Calculated properties

- nitrided 4H-SiC/SiO2 stack with (0001) and (000-1) interfaces, Si atom (bonded to 4 O at 1.61 to 1.75 Å; 2.5 Å from the defect's centre; 4.6 Å into the amorphous SiO2 from the interface at the Si face (0001) of 4H-SiC) at an O vacancy (charge +1; spin moment 1 μB; 5.4 Å into the amorphous SiO2 from the interface at the C face (000-1) of 4H-SiC) in a stack: PBEsol ΔSCF on HSE06 geometries (remark: atoms' shifts narrowly missed their lab check; one small model of the interface; the carrier is trapped on other atoms nearby; the frozen core made Si's shifts 12% too large in test molecules; not converged with the cell's size) initial-state term of ΔEB(Si 2p) relative to the same atom in the defect-free model 1.38 eV